Simulation summary

trigonal Sb2Te(0001) on top of hexagonal LiO(10-10) by r²SCAN+rVV10 -> d_min (film–substrate) 3.02 Å, interfacial dipole 0.723 eV
cubic FeCo(110) on top of orthorhombic Sb2Se3(100) by r²SCAN+rVV10 -> d_min (film–substrate) 2.36 Å, interfacial dipole 0.240 eV
Fm-3m ZrB12(111) on R-3m Ba2PCl(0001) by r²SCAN+rVV10 -> d_min (film–substrate) 1.89 Å, interfacial dipole 1.75 eV
fcc Ag(100) on top of tetragonal BaS3(100) by r²SCAN+rVV10 -> d_min (film–substrate) 2.47 Å, interfacial dipole -0.0953 eV
P4/mcc TaTe4(100) on Pn-3m SiC2N4(100) by r²SCAN+rVV10 -> d_min (film–substrate) 2.67 Å, interfacial dipole -2.25 eV
Pm-3m TmIn3(100) on Fm-3m RbH(100) by r²SCAN+rVV10 -> d_min (film–substrate) 2.16 Å, interfacial dipole 3.43 eV
cubic PbS(100) on top of tetragonal PbTiO3(210) by r²SCAN+rVV10 -> d_min (film–substrate) 2.33 Å, interfacial dipole 0.194 eV
hexagonal TaS2(0001) on top of tetragonal CaMoO4(101) by r²SCAN+rVV10 -> d_min (film–substrate) 2.83 Å, interfacial dipole 0.146 eV
fcc Rh(110) on top of tetragonal CuAlS2(110) by r²SCAN+rVV10 -> d_min (film–substrate) 2.22 Å, interfacial dipole -0.368 eV
hexagonal YB2(11-20) on top of cubic GaN(110) by r²SCAN+rVV10 -> d_min (film–substrate) 1.59 Å, interfacial dipole -1.13 eV
orthorhombic W2C(101) on top of hexagonal SrCuAs(0001) by r²SCAN+rVV10 -> d_min (film–substrate) 2.53 Å, interfacial dipole 2.18 eV
fcc Pt(100) on top of cubic In2O3(100) by r²SCAN+rVV10 -> d_min (film–substrate) 1.97 Å